First-principles data

| formula | space group | method | mean density of states in a window of roughly ±0.4 eV centred on EF [states/eV per atom] |
|---|---|---|---|
| Ti10B5CSi4 | Pm | r2SCAN | 0.438 |